Computed values

compound	case	functional	remark	core-level Ru 3d5/2 binding energy (from the Fermi level, calibrated to one measured line) [eV]	core-level Ru 3d5/2 binding-energy shift (relative to the substrate's own line) [eV]
clean Ru(0001) surface	surface Ru atom (bonded to 9 Ru, and to Mo of the adsorbate; level with the adsorbate-free surface's top heavy atom) beside the adsorbed product of the step MoCl4* → MoCl3* + Cl* (earlier: MoCl5 dissociates at its bond to Cl), at a coverage of 0.99/nm²	RPBE ΔSCF on r2SCAN+rVV10 geometries	its lab check passed, but had no case like this; the product may have lower forms	280.03	0.03